GaAl3P4 (P-43m), Sb on Ga's site, an ordered alloy, with the pure elements as reservoirs by hybrid DFT (HSE06) (remark: not checked against measurements) → energy of defect formation with the Fermi level at the gap centre 2.68 eV, equilibrium charge state for a mid-gap Fermi level 2 e, defect formation energy of the +2 charge state for E$_{F}$ at the valence band edge 0.38 eV, defect formation energy of the +1 charge state for E$_{F}$ at the valence band edge 1.56 eV, defect formation energy of the 0 charge state for E$_{F}$ at the valence band edge 3.15 eV
2H-molybdenum(IV) selenide (P6$_{3}$/mmc), beryllium substituting for molybdenum (Be$_{\mathrm{Mo}}$), with the pure elements as reservoirs by rev-vdW-DF2 with HSE06 band edges (remark: not checked against measurements) → energy of defect formation with the Fermi level at the gap centre 3.84 eV, equilibrium charge state for a mid-gap Fermi level -1 e
GaAlSb$_{2}$ (P$\bar{4}$m2), beryllium substituting for gallium (Be$_{\mathrm{Ga}}$), an ordered alloy, with the pure elements as reservoirs by rev-vdW-DF2 with HSE06 band edges (remark: not checked against measurements) → energy of defect formation with the Fermi level at the gap centre 0.35 eV, equilibrium charge state for a mid-gap Fermi level -1 e
hafnium zirconate (P$\bar{1}$), gold interstitial defect (Au$_{\mathrm{i}}$), an ordered alloy, with the pure elements as reservoirs by rev-vdW-DF2 with HSE06 band edges (remark: a lower state may be missing; not checked against measurements) → energy of defect formation with the Fermi level at the gap centre 5.25 eV, equilibrium charge state for a mid-gap Fermi level 1 e
MgZnO2 (Pmc21), In on Zn's site, an ordered alloy, with the pure elements as reservoirs by rev-vdW-DF2 with HSE06 band edges (remark: not checked against measurements) → energy of defect formation with the Fermi level at the gap centre -0.17 eV, equilibrium charge state for a mid-gap Fermi level 1 e
ScAl$_{7}$N$_{8}$ (Cm), silver substituting for aluminum (Ag$_{\mathrm{Al}}$), an ordered alloy, on the 2a site with 4 N neighbours at a mean 1.91 Å, with the pure elements as reservoirs by r2SCAN with HSE06 band edges (remark: not checked against measurements) → energy of defect formation with the Fermi level at the gap centre 6.69 eV, equilibrium charge state for a mid-gap Fermi level -2 e
fluorite cerium(IV) oxide, calcium substituting for cerium (Ca$_{\mathrm{Ce}}$), with the pure elements as reservoirs by rev-vdW-DF2 with HSE06 band edges (remark: not checked against measurements) → energy of defect formation with the Fermi level at the gap centre 4.20 eV, equilibrium charge state for a mid-gap Fermi level -2 e
Ga$_{3}$AlP$_{4}$ (P$\bar{4}$3m), lithium substituting for aluminum (Li$_{\mathrm{Al}}$), an ordered alloy, with the pure elements as reservoirs by r2SCAN with HSE06 band edges (remark: not checked against measurements) → energy of defect formation with the Fermi level at the gap centre 1.67 eV, equilibrium charge state for a mid-gap Fermi level -2 e
In3AlAs4 (P-43m), interstitial Li, an ordered alloy, with the pure elements as reservoirs by rev-vdW-DF2 with HSE06 band edges (remark: a lower state may be missing; not checked against measurements) → energy of defect formation with the Fermi level at the gap centre -0.90 eV, equilibrium charge state for a mid-gap Fermi level 1 e
hexagonal lanthanum(III) oxide, iridium substituting for lanthanum (Ir$_{\mathrm{La}}$), with the pure elements as reservoirs by hybrid DFT (HSE06) (remark: a hybrid suits this metal reservoir poorly; not checked against measurements) → energy of defect formation with the Fermi level at the gap centre 8.41 eV, equilibrium charge state for a mid-gap Fermi level 0.00 e, defect formation energy of the +3 charge state for E$_{F}$ at the valence band edge 3.28 eV, defect formation energy of the +2 charge state for E$_{F}$ at the valence band edge 4.80 eV, defect formation energy of the +1 charge state for E$_{F}$ at the valence band edge 6.55 eV, defect formation energy of the 0 charge state for E$_{F}$ at the valence band edge 8.41 eV
YAG (Y3Al5O12) (Ia-3d), interstitial Pd, with the pure elements as reservoirs by rev-vdW-DF2 with HSE06 band edges (remark: a lower state may be missing; not checked against measurements) → energy of defect formation with the Fermi level at the gap centre 6.16 eV, equilibrium charge state for a mid-gap Fermi level 0.00 e
luzonite Ga$_{3}$AlAs$_{4}$, rhenium substituting for gallium (Re$_{\mathrm{Ga}}$), an ordered alloy, with the pure elements as reservoirs by r2SCAN with HSE06 band edges (remark: not checked against measurements) → energy of defect formation with the Fermi level at the gap centre 3.28 eV, equilibrium charge state for a mid-gap Fermi level 0.00 e
MgZnSe2 (P-4m2), interstitial Ar, an ordered alloy, with the pure elements as reservoirs by r2SCAN+rVV10 with HSE06 band edges (remark: a lower state may be missing; not checked against measurements) → energy of defect formation with the Fermi level at the gap centre 2.95 eV, equilibrium charge state for a mid-gap Fermi level 0.00 e
zinc blende boron monophosphide (F$\bar{4}$3m), tellurium substituting for phosphorus (Te$_{\mathrm{P}}$), with the pure elements as reservoirs by rev-vdW-DF2 with HSE06 band edges (remark: not checked against measurements) → energy of defect formation with the Fermi level at the gap centre 3.36 eV, equilibrium charge state for a mid-gap Fermi level 1 e
Zn4SeS3 (P-43m), I on S's site, an ordered alloy, with the pure elements as reservoirs by hybrid DFT (HSE06) (remark: not checked against measurements) → energy of defect formation with the Fermi level at the gap centre 1.25 eV, equilibrium charge state for a mid-gap Fermi level 1 e, defect formation energy of the +1 charge state for E$_{F}$ at the valence band edge -0.26 eV
lead zirconate titanate 50/50 (R3m), ruthenium substituting for zirconium (Ru$_{\mathrm{Zr}}$), with the pure elements as reservoirs by rev-vdW-DF2 with HSE06 band edges (remark: not checked against measurements) → energy of defect formation with the Fermi level at the gap centre 7.86 eV, equilibrium charge state for a mid-gap Fermi level 0.00 e